First-principles data

[r²SCAN] K4AuCuAsP (Cm): conduction-band effective mass = 0.37 m0
[MACE-MPA-0 (machine-learned potential)] Sc2Pd9Ga (P4/mmm): formation enthalpy = -0.73 eV atom⁻¹